Calculated properties

With GGA-PBEsol, we obtain for IrNiPt2Si4 (space group Pm, monoclinic) (biaxial ε∥ = +3%, (100) plane) a mean density of states in a window of roughly ±0.2 eV centred on EF of 0.294 states/eV per atom, a strain energy Es of 25.90 meV atom⁻¹ and a half-trace of the in-plane stress tensor (compression negative) of 9.153 GPa.

With LAK, we obtain for BiRuZr (space group P-62m, hexagonal) (at a pressure of 2 GPa) a mean density of states in a window of roughly ±0.2 eV centred on EF of 0.590 states/eV per atom.

Calculations on MoSi4W (space group P4/mmm, tetragonal) with optB86b-vdW yield a mean density of states in a window of roughly ±0.2 eV centred on EF of 0.087 states/eV per atom.

Calculations on AgTi (space group Pm-3m, cubic) with vdW-DF-cx yield a mean density of states in a window of roughly ±0.2 eV centred on EF of 0.985 states/eV per atom, a Fermi velocity averaged over the Fermi surface of 2.872 10⁵ m/s, a spin polarisation near the Fermi level of -0.41 % and a maximum local spin moment of 0.716 μ_B.

Calculations on GePd2Si (space group P21/m, monoclinic) (under uniaxial strain of +2.25% in the [010] direction, other dimensions fixed) with RPBE yield a mean density of states in a window of roughly ±0.2 eV centred on EF of 0.284 states/eV per atom.

With optB88-vdW, we obtain for BiO2SbSe2 (space group Cmmm, orthorhombic) a mean density of states in a window of roughly ±0.2 eV centred on EF of 0.486 states/eV per atom.

With GGA-PBE, we obtain for Ir2ZnSi2 (space group P-3m1) (+1.5% biaxial strain in the (0001) plane) a mean density of states in a window of roughly ±0.2 eV centred on EF of 0.319 states/eV per atom, a strain energy Es of 0.323 meV atom⁻¹ and a half-trace of the in-plane stress tensor (compression negative) of 0.099 GPa.

With r²SCAN, we obtain for MoNbSeTe3 (space group P3m1) (on the lattice of MoVSeTe3) a mean density of states in a window of roughly ±0.2 eV centred on EF of 0.606 states/eV per atom.

With GGA-PBEsol, we obtain for Al3Ge2 (space group P4/mbm, tetragonal) (remark: doubtful) a mean density of states in a window of roughly ±0.2 eV centred on EF of 0.435 states/eV per atom.

With GGA-PBE, we obtain for GeIr3PtSi3 (space group Pm, monoclinic) a mean density of states in a window of roughly ±0.2 eV centred on EF of 0.254 states/eV per atom.

With DFT-LDA, we obtain for AgCo5Sn2 (space group Pm, monoclinic) a mean density of states in a window of roughly ±0.2 eV centred on EF of 1.301 states/eV per atom, a spin polarisation near the Fermi level of -55.37 % and a maximum local spin moment of 0.969 μ_B.

With GGA-PBEsol, we obtain for FePd (iron palladium) (space group Pm-3m, cubic) (remark: not the ground state) a mean density of states in a window of roughly ±0.2 eV centred on EF of 1.457 states/eV per atom, a Fermi velocity averaged over the Fermi surface of 2.797 10⁵ m/s, a spin polarisation near the Fermi level of -84.25 %, an elastic stiffness coefficient c11 of 130.2 GPa, an elastic stiffness coefficient c12 of 210.6 GPa and an elastic stiffness coefficient c44 of 84.89 GPa.

With GGA-PBEsol, we obtain for delta-tantalum nitride (space group Fm-3m, cubic) (remark: doubtful) a mean density of states in a window of roughly ±0.2 eV centred on EF of 0.367 states/eV per atom.

With revPBE, we obtain for Ag2AuPtZn4 (space group Pmmm, orthorhombic) (keeping the PtAuCu2Zn4 lattice) a mean density of states in a window of roughly ±0.2 eV centred on EF of 0.281 states/eV per atom.

Calculations on Si4Ta2TiZr (space group Pmmm, orthorhombic) with GGA-PBE yield a mean density of states in a window of roughly ±0.2 eV centred on EF of 0.502 states/eV per atom.

With GGA-PBEsol, we obtain for HfMoN2 (space group P-3m1, trigonal) (remark: doubtful) a mean density of states in a window of roughly ±0.2 eV centred on EF of 0.257 states/eV per atom.

With LDA (VWN), we obtain for S2SnZr (space group R-3m, rhombohedral) (at a pressure of 2 GPa) a mean density of states in a window of roughly ±0.2 eV centred on EF of 0.556 states/eV per atom and a Fermi velocity averaged over the Fermi surface of 5.468 10⁵ m/s.

Calculations on Se5Ta2 (space group Cmmm, orthorhombic) with MS2 yield a mean density of states in a window of roughly ±0.2 eV centred on EF of 0.586 states/eV per atom.

Calculations on AsBGaP (space group P3m1, trigonal) (biaxial ε∥ = -0.8%, (0001) plane) with r²SCAN yield a mean density of states in a window of roughly ±0.2 eV centred on EF of 0.042 states/eV per atom, a strain energy Es of 1.664 meV atom⁻¹ and a half-trace of the in-plane stress tensor (compression negative) of -1.902 GPa.

With DFT-LDA, we obtain for hcp Pd (space group P63/mmc) a mean density of states in a window of roughly ±0.2 eV centred on EF of 2.292 states/eV per atom and a Fermi velocity averaged over the Fermi surface of 2.580 10⁵ m/s.

Calculations on HfZrTiN3 (space group Imm2) with vdW-DF-C09 yield a mean density of states in a window of roughly ±0.2 eV centred on EF of 0.377 states/eV per atom.

With SCAN, we obtain for TcN (space group P63/mmc) (+2.4% biaxial strain in the (0001) plane) a mean density of states in a window of roughly ±0.2 eV centred on EF of 0.669 states/eV per atom and a Fermi velocity averaged over the Fermi surface of 5.330 10⁵ m/s.

Calculations on CoPdSi2 (space group P21, monoclinic) (under uniaxial strain of -3% in the [010] direction) with GGA-PBE yield a mean density of states in a window of roughly ±0.2 eV centred on EF of 0.408 states/eV per atom.

Calculations on Au3Pd (space group C2/m, monoclinic) with GGA-PBE yield a mean density of states in a window of roughly ±0.2 eV centred on EF of 0.351 states/eV per atom.